Computed values

- monoclinic iridium ruthenium oxide (IrRuO$_{4}$) (P2$_{1}$/c, No. 14), 1 + 1 superlattice: r2SCAN mean separation ⟨d⟩ between ruthenium and its 6 closest neighbors 1.985 Å